DFT results

At the r2SCAN level, one extra Ni atom in CoSi2 (cobalt disilicide) (space group Fm-3m) (kick-out configuration on an Co site) (remark: not checked against measurements; a lower pair with a displaced host atom isn't counted) shows a ΔE_f relative to the most stable Ni site (Co-rich limit set by E_f = 0 for a native defect) of 0.11 eV, a ΔE_f relative to the most stable Ni site (Si-rich limit set by E_f = 0 for a native defect) of 1.05 eV and a formation energy relative to the most stable Ni site, at the midpoint of the chemical potential range of 0.58 eV.